{"formula": "Ni2Si(101)/Na2HgO2(110)", "xc": "r²SCAN+rVV10", "remark": "this method failed a lab check: work of separation", "work of separation [J/m²]": 1.89}
{"formula": "Hf2S(0001)/Ca(111), fit 2", "xc": "r²SCAN+rVV10", "work of separation [J/m²]": 2.81, "shortest distance across [Å]": 2.60, "contact potential [eV]": 2.87}
{"formula": "TiN(001) deposited on BeO(11−20) (wurtzite structure)", "xc": "r²SCAN+rVV10", "remark": "this method failed a lab check: a work of adhesion's change between two substrates", "work of separation [J/m²]": 0.470, "work of adhesion (at most twice the metal's surface energy) [J/m²]": 0.472, "contact angle [degrees]": 137}
{"formula": "V2B3(010)/bcc W(110)", "xc": "r²SCAN+rVV10", "work of separation [J/m²]": 5.15, "shortest distance across [Å]": 2.47, "contact potential [eV]": -0.988}
{"formula": "Ba2SnO4(001)/NbFeSb(110), fit 2", "xc": "r²SCAN+rVV10", "work of separation [J/m²]": 1.18, "shortest distance across [Å]": 1.86, "interface dipole [eV]": -3.57}
{"formula": "NbTe4(100)/LaZn5(10-10), fit 2", "xc": "r²SCAN+rVV10", "work of separation [J/m²]": 1.57, "shortest distance across [Å]": 2.56, "contact potential [eV]": 1.68}
{"formula": "TaTe2(20-1)/MgPd(110)", "xc": "r²SCAN+rVV10", "work of separation [J/m²]": 1.06, "shortest distance across [Å]": 2.67, "contact potential [eV]": 0.776}
{"formula": "GaP(110)/GdGaO3(100), fit 2", "xc": "r²SCAN+rVV10", "work of separation [J/m²]": 1.50, "shortest distance across [Å]": 1.98, "interface dipole [eV]": 1.32}
{"formula": "LaP(100)/monoclinic Ga2O3(100)", "xc": "r²SCAN+rVV10", "work of separation [J/m²]": 0.579, "shortest distance across [Å]": 2.83, "interface dipole [eV]": -0.237}
{"formula": "Im-3m Li(110) on P4/mmm MnIr(110)", "xc": "r²SCAN+rVV10", "work of separation [J/m²]": 2.57, "shortest distance across [Å]": 2.55, "contact potential [eV]": -1.75}
{"formula": "TiAl(110)/TaB2(10-11), fit 2", "xc": "r²SCAN+rVV10", "work of separation [J/m²]": 3.43, "shortest distance across [Å]": 2.17, "contact potential [eV]": -0.287}
{"formula": "FeP2(001)/LaRhO3(110), fit 2", "xc": "r²SCAN+rVV10", "work of separation [J/m²]": 2.87, "shortest distance across [Å]": 1.66, "interface dipole [eV]": 2.04}
{"formula": "F-43m AlAs(110) on Fm-3m GeTe(100)", "xc": "r²SCAN+rVV10", "work of separation [J/m²]": 0.552, "shortest distance across [Å]": 2.54, "interface dipole [eV]": 0.323}
{"formula": "MgO(100)/Ba2ZnO3(001)", "xc": "r²SCAN+rVV10", "work of separation [J/m²]": 0.799, "shortest distance across [Å]": 2.00, "interface dipole [eV]": 0.764}
{"formula": "BaMoO3(100)/ZrSi2(010)", "xc": "r²SCAN+rVV10", "work of separation [J/m²]": 3.14, "shortest distance across [Å]": 2.09}
{"formula": "GaP(110)/CaTe(100)", "xc": "r²SCAN+rVV10", "work of separation [J/m²]": 0.308, "shortest distance across [Å]": 2.83, "interface dipole [eV]": 0.510}